Hf2VIn in P4/mmm, (001)-plane biaxial strain: +1% by MACE-MPA-0 (machine-learned potential) -> E_strain 1.760 meV per atom, ⟨σ∥⟩ (tension positive) 1.408 GPa
Ru2Ge3 in R-3c, (10-10)-plane biaxial strain: +0.5% by DFT (PBEsol) -> E_strain 0.598 meV per atom, ⟨σ∥⟩ (tension positive) 1.267 GPa
Li4In2Al2Se3S5 in P1, +1% biaxial strain in the (100) plane, other dimensions held by PET-OMAD-S (machine-learned potential) -> E_strain 1.283 meV per atom, ⟨σ∥⟩ (tension positive) 0.906 GPa
D03 Cu3Al, (110)-plane biaxial strain: -0.75% by SevenNet-0 (machine-learned potential) -> E_strain 0.782 meV per atom, ⟨σ∥⟩ (tension positive) -1.367 GPa
TaWCo6 in Pmm2, +1% biaxial strain in the (001) plane by PET-OMat-S (machine-learned potential) -> E_strain 3.107 meV per atom, ⟨σ∥⟩ (tension positive) 4.139 GPa
TiAl2 in I41/amd, -1.5% biaxial strain in the (001) plane by EAM (force field) -> E_strain 4.177 meV per atom, ⟨σ∥⟩ (tension positive) -2.796 GPa
CuHg2InS4 in Cm, (100)-plane biaxial strain: -2.4% by r2SCAN meta-GGA -> E_strain 8.859 meV per atom, ⟨σ∥⟩ (tension positive) -2.460 GPa
Rb2CuNiCl6 in P-3m1, -1% biaxial strain in the (0001) plane by MACE-MPA-0 (machine-learned potential) -> E_strain 0.693 meV per atom, ⟨σ∥⟩ (tension positive) -0.431 GPa
BaPb2Te3 in P-3m1, (0001)-plane biaxial strain: +0.5% by MACE-MPA-0 (machine-learned potential) -> E_strain 0.298 meV per atom, ⟨σ∥⟩ (tension positive) 0.259 GPa
ordered TaW0.8Mo0.2 in P4/mmm, +1.5% axial strain in the [110] direction by EAM (force field) -> E_strain 3.204 meV per atom, uniaxial stress (tension positive) 4.103 GPa
tungstic oxide (WO3) in P-421m, (110)-plane biaxial strain: +1.5% by DFT (PBEsol) -> E_strain 4.458 meV per atom, ⟨σ∥⟩ (tension positive) 3.575 GPa
TiWAl6 in C2/m, -0.5% axial strain in the [100] direction by MACE-MPA-0 (machine-learned potential) -> E_strain 0.311 meV per atom, uniaxial stress (tension positive) -1.330 GPa
lanthanum zirconium oxide (La2Zr2O7) in C2/m, (001)-plane biaxial strain: +3% by r2SCAN meta-GGA -> E_strain 14.25 meV per atom, ⟨σ∥⟩ (tension positive) 4.112 GPa
ordered Hg0.6Zn0.4S in R3m, (11-20)-plane biaxial strain: +2% by r2SCAN meta-GGA -> E_strain 6.028 meV per atom, ⟨σ∥⟩ (tension positive) 2.117 GPa
Ga8TeSe4S3 in P3m1, (0001)-plane biaxial strain: -0.8% by rev-vdW-DF2 -> E_strain 1.240 meV per atom, ⟨σ∥⟩ (tension positive) -0.917 GPa
Zr2Ti2Ru3N7 in R3m, -1.5% (0001) biaxial strain, out-of-plane dimension fixed by r2SCAN meta-GGA (remark: doubtful) -> E_strain 10.90 meV per atom